Simulation summary

Formula  Space group  System  Theory  Remark  Formation energy [eV/atom]
Rh3Ir5  P4/mmm, No. 123  -  HSE06 hybrid DFT  doubtful: it includes the strain energy of another functional's geometry  -0.01
ReMoTaSe6  Cm, No. 8  nanosheet, 1 monolayer  rVV10  -  -0.47
CrMoAs2P2  Cm, No. 8  -  r²SCAN+rVV10  -  -0.29
In2AgAsSe2  I-4m2, No. 119  -  GAM  -  -0.27
AuIn3  Fm-3m, No. 225  -  PET-OMAD-S (machine-learned potential)  -  0.00
BiKSe2  R3m, No. 160  -  BLYP  doubtful: it includes the strain energy of another functional's geometry  -0.78
Ag2ScY3  P4/mmm, No. 123  -  PET-MAD-S 1.6 (machine-learned potential)  -  -0.19
Cu8Ru  I4/mmm, No. 139  -  DFT (PBEsol)  -  0.14
Sc4Al2As5Se  P1  -  MACE-MPA-0 (machine-learned potential)  -  -0.98
W6Ta5Hf  Immm, No. 71  -  HSE06 hybrid DFT  doubtful: it includes the strain energy of another functional's geometry  -0.01
AuNa5Br2Cl2  C2/m, No. 12  -  SOGGA  -  -1.31
Ga4PBi3  P-43m, No. 215  -  PET-OMat-S (machine-learned potential)  -  -0.01
Rb2AsOF5  I4mm, No. 107  -  HSE06 hybrid DFT  -  -2.43
AlBiO3  Pnma, No. 62  -  BEEF-vdW  doubtful: it includes the strain energy of another functional's geometry  -2.12
PtRuO4  P21/c, No. 14  -  MACE-MPA-0 (machine-learned potential)  -  -0.90
Ga4PdSr  Cmcm, No. 63  -  BLYP  doubtful: it includes the strain energy of another functional's geometry  -0.40